Calculations on tetragonal K2 O6 Sb1 Ta1 (P4/mmm) with LDA (remark: doubtful: the gap is so narrow that the bands may be inverted) yield a conduction-band effective mass of 0.21 m_e.
With PBEsol, we obtain for monoclinic Cd4 Se1 Te6 Zn3 (Cm) a conduction-band effective mass of 0.06 m_e.
With PBE, we obtain for cubic Ba2 O6 Ti1 Zr1 (Fm3̄m) (+0.5% uniaxial strain parallel to [110]) a conduction-band effective mass of 0.61 m_e.
With rVV10, we obtain for thortveitite-type Mg2As2O7 (C2/m) a conduction-band effective mass of 0.39 m_e.
With PBEsol, we obtain for rhombohedral N8 Si3 Zr3 (R3̄m) a conduction-band effective mass of 0.51 m_e.
With LDA (VWN)+U, we obtain for CdCl2-type nickel dichloride (-3% (0001) biaxial strain) (remark: doubtful) a conduction-band effective mass of 1.72 m_e.
Calculations on orthorhombic Bi1 In1 S2 Te1 (Imm2) with LDA yield a conduction-band effective mass of 0.87 m_e.
With PBEsol, we obtain for monoclinic H2 La1 O4 Y1 (Pm) a conduction-band effective mass of 0.54 m_e.
Calculations on wolframite-type MgWO4 (P2/c) (-3% biaxial strain in the (010) plane) with PBEsol yield a conduction-band effective mass of 1.70 m_e.
Calculations on tetragonal F4 Li1 Mg1 Rb1 (P4/mmm) (at 2 GPa) with WC yield a conduction-band effective mass of 0.57 m_e.
Calculations on cubic Al1 N4 Sc3 (P4̄3m) with PBEsol yield a conduction-band effective mass of 0.48 m_e.
Calculations on Sn2GeSiO8 (Pm) (+0.5% biaxial strain in the (001) plane) with PBE yield a conduction-band effective mass of 0.21 m_e.
With optB88-vdW, we obtain for trigonal Hf1 S8 Ti2 Zr1 (P3m1) (remark: doubtful: the gap is so narrow that the bands may be inverted) a conduction-band effective mass of 0.84 m_e.
Calculations on titania(B) ((010) biaxial strain, ε_∥ = +2.4%, ε_⊥ = 0) with optB88-vdW yield a conduction-band effective mass of 1.98 m_e. In experiments on unstrained TiO2 (anatase, I41/amd), the electron mass is 1 m_e (approximate).
With PBE, we obtain for Pb2ZrHfO6 (P4mm) a conduction-band effective mass of 0.34 m_e.
Calculations on monoclinic Pb6 Se1 Te5 (C2/m) with PBEsol (remark: doubtful) yield a conduction-band effective mass of 0.13 m_e.
Calculations on Hf2S3Se (P3m1) with PBE+D3(BJ) yield a conduction-band effective mass of 0.54 m_e.
With PBE, we obtain for orthorhombic lead zirconium oxide (Pnma) (+2% uniaxial strain parallel to [010]) a conduction-band effective mass of 0.42 m_e.
With PBEsol, we obtain for rhombohedral Al3 In1 O6 (R3) (constrained to the InGa₃O₆ lattice) a conduction-band effective mass of 0.30 m_e.
Calculations on trigonal hafnium titanate (P3̄m1) with PBEsol yield a conduction-band effective mass of 1.16 m_e.
Calculations on monoclinic AlNbO4 (C2/m) (+4.5% biaxial strain in the (100) plane) with PBE (remark: doubtful) yield a conduction-band effective mass of 1.37 m_e.
Calculations on monoclinic Cd1 S2 Zn1 (Pm) ((001) biaxial strain, ε_∥ = +1.5%, ε_⊥ = 0) with PBEsol yield a conduction-band effective mass of 0.13 m_e.
Calculations on monoclinic Al2 Ga6 S2 Se3 Te3 (Pm) (at 4.5 GPa) with PBE+D3(BJ) yield a conduction-band effective mass of 0.49 m_e.
Calculations on monoclinic Ge1 Mg2 N4 Si1 (P2₁) with r²SCAN+rVV10 yield a conduction-band effective mass of 0.31 m_e.